Calculated properties

Task: estimate the r2SCAN+rVV10 result for an unsupported w-AlN(11-20) film (P6_3mc, 10 cation layers) (with 3 H2O taken up on each face per 27 Å² cell) (remark: not checked against measurements).
Answer: energy with respect to bulk wurtzite (P63mc) and gas-phase H2O at 0 K -404.0 meV per cation

Q: What does r2SCAN on r2SCAN+rVV10 geometries give for reacted butanal (turned into C4H9O2 (with OH from the slab, on Si)) on low-cristobalite SiO2 (101) facet terminated by single silanols at 4.9/nm² (coverage 0.61 per nm²) (remark: other products may be lower)?
A: The change in the vacuum energy level from the adsorbate-free to the adsorbate-covered surface is -0.14 eV.

Q: What does r²SCAN give for oxygen vacancy, amorphous InGaZnO4, 3 K/ps cooling (168-atom sample no. 3) (remark: a learned potential made the glass; not checked against measurements)?
A: The arithmetic mean of the locally relaxed energies at all O sites, relative to the lowest-energy form found, at charge +2 is 1.45 eV and the std. dev. of the energy over all O sites, charge +2, locally relaxed structures is 0.71 eV.

Task: estimate the rev-vdW-DF2//r2SCAN+rVV10 result for the etch step (*Ge)(*Si)SiF2 + F2(g) → (*Si)SiF3 + *GeF (F2 breaking the Si-Ge back bond; once the site has reacted with 1 F2; Ge in place of one of the site's Si neighbours) on (2×1)-reconstructed Si(100) carrying one F on every dimer atom (1.18 nm² cell) (remark: not checked against measurements).
Answer: initial-state adsorption energy E_ads (negative values indicate binding) -0.11 eV and ΔE_rxn (separated reactants → product, most favourable site found) -6.84 eV